DFT results

DFT-HSE06 predicts that substitutional Sb on the Ge site (site 1 of 5) in Ge5Si7 (Pm) (substituted fraction x = 1/10) (remark: doubtful: it includes the strain energy of another functional's geometry) has a substitution energy of 1.19 eV. DFT-HSE06 gives Cu substituting for Ge in Cr3Ge (Pm-3n) (1 in 8) (remark: doubtful: it includes the strain energy of another functional's geometry) a substitution energy of 1.77 eV. r2SCAN+D3(BJ)-ATM predicts that substitutional Mg on the Ge site in stannite copper cadmium germanium selenide (substituted fraction x = 1/5) has a substitution energy of -1.23 eV. r2SCAN+rVV10 gives substitutional Au on the Ni site (site 7 of 7) in Ni7IrGeSi7 (Pm) (substituted fraction x = 1/14) a substitution energy of 1.58 eV. TM predicts that substitutional Sn on the Sb site (site 1 of 3) in SbTe (P-3m1) (substituted fraction x = 1/24) (remark: doubtful: it includes the strain energy of another functional's geometry) has a substitution energy of -0.51 eV. BEEF-vdW gives substitutional Sb on the Se site in InCu2SeS2 (Cc) (substituted fraction x = 1/6) (remark: doubtful: it includes the strain energy of another functional's geometry) a substitution energy of 0.99 eV. AM05 predicts that substitutional Ni on the Ti site in TiN (titanium nitride) (substituted fraction x = 1/16) (remark: doubtful: it includes the strain energy of another functional's geometry) has a substitution energy of 5.05 eV. DFT-r2SCAN gives Ag substituting for Au in Ti4AuC2As (P-6m2) (1 in 4) a substitution energy of 0.84 eV. r2SCAN+SOC predicts that substitutional Si on the Ga site in Ga3Ru2La (P6/mmm) (substituted fraction x = 1/18) (remark: doubtful: it includes the strain energy of another functional's geometry) has a substitution energy of -0.27 eV. r2SCAN+D3(BJ)+SOC predicts that substitutional Zn on the Ag site in AlCuAg2Sc4 (R-3m) (substituted fraction x = 1/8) (remark: doubtful: it includes the strain energy of another functional's geometry) has a substitution energy of -0.42 eV. r2SCAN+rVV10 gives substitutional As on the Ge site (site 1 of 2) in Si3CGe2 (P3m1) (substituted fraction x = 1/8) (remark: doubtful: it includes the strain energy of another functional's geometry) a substitution energy of -0.13 eV. MACE-MPA-0 (machine-learned potential) predicts that Fe substituting for Mg in MgC2 (P42/mnm) (1 in 16) has a substitution energy of 2.29 eV. r2SCAN+SOC gives Ge substituting for Ga in GaAl4As2Sb3 (I-4m2) (1 in 5) (remark: doubtful: it includes the strain energy of another functional's geometry) a substitution energy of 1.58 eV. DFT-HSE06 gives Ru substituting for Zn in rock-salt ZnO (Fm-3m) (1 in 27) a substitution energy of 2.47 eV. PET-MAD-S 1.6 (machine-learned potential) predicts that Sn substituting for Bi in Zr4Bi3 (I-43d) (1 in 12) has a substitution energy of -0.51 eV. DFT-r2SCAN predicts that substitutional Sn on the Pt site in In7Pt3 (Im-3m) (substituted fraction x = 1/12) has a substitution energy of 2.58 eV. MACE-MPA-0 (machine-learned potential) gives B substituting for Ge in Cu2GeS3 (Imm2) (1 in 5) a substitution energy of 0.14 eV. DFT-PBEsol gives P substituting for Se (next to 1 Ba, 3 Sn and 2 Sr) in BaSrSn2Se4 (P2/m) (1 in 16) a substitution energy of 1.94 eV. DFT-PBEsol gives substitutional Mn on the Cu site in Cu2Sr2SSeF2 (P4mm) (substituted fraction x = 1/8) a substitution energy of 0.96 eV. r2SCAN+SOC predicts that Mg substituting for Sc in ScTiNi (P-62m) (1 in 9) (remark: doubtful: it includes the strain energy of another functional's geometry) has a substitution energy of 0.65 eV. DFT-r2SCAN predicts that substitutional Al on the Mn site in CrMnF5 (C2/c) (substituted fraction x = 1/4) (remark: doubtful) has a substitution energy of -1.46 eV. DFT-PBEsol gives substitutional Ta on the Y site (next to 3 As, 2 Bi and 1 Se) in BiY4As2Se (P2/m) (substituted fraction x = 1/16) a substitution energy of 3.47 eV. HSE06+D3(BJ) predicts that substitutional Al on the Ta site in TaS2 (tantalum disulfide) (R-3m) (substituted fraction x = 1/8) (remark: doubtful: it includes the strain energy of another functional's geometry) has a substitution energy of 0.60 eV. MS0 gives substitutional Sn on the Pd site in B2 PdMn (substituted fraction x = 1/16) (remark: not the ground state; doubtful: it includes the strain energy of another functional's geometry) a substitution energy of 1.05 eV.